First-principles data

Crystal & Symmetry & Theory & min. optical phonon freq. at Γ (imag. as negative) [cm^-1] & λ_e-ph & Electron mean free path at 300 K [nm] \\
\hline
cubic CuMgPt6 & Fm-3m & PBEsol & 76.19 & 0.388 & 8.798 \\